First-principles data

Cobalt replacing copper (Co_Cu) in LaNi3Cu2 (space group P6/mmm) (site fraction 1/12) was studied in AM05, where its density of electronic states g(E) within roughly 0.4 eV on either side of the Fermi level equals 0.820 states/eV per atom, its spin polarization ratio near the Fermi energy equals -10.45 %, its total magnetization of the cell equals 1.48 Bohr magnetons and its largest atomic spin magnetic moment equals 0.907 Bohr magnetons.
V8Zn (space group I4/mmm) was studied in PBEsol, where its density of electronic states g(E) within roughly 0.4 eV on either side of the Fermi level equals 1.234 states/eV per atom.